crystal  symmetry  functional  computed E_gap [eV]  experiment
SiO2  P6222  PBE+D3(BJ)  5.64  SiO2 (phase not stated): band gap 9.0 eV (indirect)